Computed values

monoclinic MnSiTe$_{3}$ (Cc, monoclinic) by DFT-r2SCAN -> formation energy per atom -0.24 eV per atom
tetragonal Ac$_{2}$NiO$_{4}$ (I4/mmm, tetragonal) by r2SCAN+U -> formation energy per atom -3.01 eV per atom